Calculated properties

SiH3CH3 adsorbed on Si-terminated C54-TiSi2(111) precovered with 3.9 (Cp) per nm², A = 1.82 nm² | rev-vdW-DF2 (remark: the layer has a lower arrangement that the search missed) | C–H bond length in the adsorbate 1.10 Å | C–Si bond length in the adsorbate 1.87 Å | maximum Si-H bond length within the adsorbate 1.50 Å
SiH3CH3 adsorbed on Br-precovered (6.5 nm⁻²) Si-terminated NbSi2(10-12), A = 1.53 nm² | rev-vdW-DF2 (remark: the surface itself rearranges; an adsorbed state may be short-lived) | C–H bond length in the adsorbate 1.10 Å | C–Si bond length in the adsorbate 1.88 Å | maximum Si-H bond length within the adsorbate 1.50 Å